At the r²SCAN level, Na2LiAlF6 in P21/c shows a D_calc of 3.11 g/cm3, an energy above the convex hull of competing phases of 0 meV per atom and a cohesive energy (E_coh) of 4.70 eV atom⁻¹.

At the GGA-PBE level, NaTl in Fd-3m shows a D_calc of 6.67 g/cm3, an energy above the convex hull of competing phases of -20 meV per atom, a cohesive energy (E_coh) of 1.66 eV atom⁻¹ and a N(EF) of 0.39 per eV per atom.

According to r²SCAN+U, CsTiO2 in I-4, No. 82 has a D_calc of 4.54 g/cm3 and an energy above the convex hull of competing phases of 101 meV per atom.

At the r²SCAN level, Al2B2P2O11 in C2, No. 5 shows a D_calc of 1.78 g/cm3, an energy above the convex hull of competing phases of 46 meV per atom and a cohesive energy (E_coh) of 6.11 eV atom⁻¹.

According to r²SCAN, V2NiB6 in P6/mmm has a D_calc of 5.34 g/cm3, an energy above the convex hull of competing phases of 153 meV per atom, a cohesive energy (E_coh) of 6.10 eV atom⁻¹ and a N(EF) of 0.47 per eV per atom.

At the r²SCAN level, VMo2O6 in P42/mnm, No. 136 shows a D_calc of 5.89 g/cm3, a cohesive energy (E_coh) of 5.93 eV atom⁻¹ and a N(EF) of 0.31 per eV per atom.

At the r²SCAN+rVV10 level, LiMoCl4 in P2/c, No. 13 shows a D_calc of 3.09 g/cm3 and a cohesive energy (E_coh) of 3.68 eV atom⁻¹.

According to r²SCAN, KNbO3 in P4mm has a D_calc of 4.60 g/cm3 and a cohesive energy (E_coh) of 5.94 eV atom⁻¹. Experimentally, KNbO3 (distorted perovskite, Amm2) has a density of 4.62 g/cm³.

According to r²SCAN, Mn2Au in I4/mmm has a D_calc of 10.88 g/cm3, an energy above the convex hull of competing phases of -75 meV per atom, a cohesive energy (E_coh) of 3.64 eV atom⁻¹ and a N(EF) of 0.24 per eV per atom.

At the r²SCAN+D4 level, SCl4 (sulfur tetrachloride) in I-43m, No. 217 shows a D_calc of 2.21 g/cm3 and an energy above the convex hull of competing phases of 7 meV per atom.

According to r²SCAN, Cu2FeGeSe4 in I-42m, No. 121 has a D_calc of 5.48 g/cm3, an energy above the convex hull of competing phases of 5 meV per atom and a cohesive energy (E_coh) of 3.63 eV atom⁻¹. As measured, it has a density of 5.47 g/cm³ (tetragonal, calculated from X-ray cell).

At the r²SCAN level, Be2B2O5 in Imm2, No. 44 shows a D_calc of 3.13 g/cm3 and a cohesive energy (E_coh) of 6.44 eV atom⁻¹.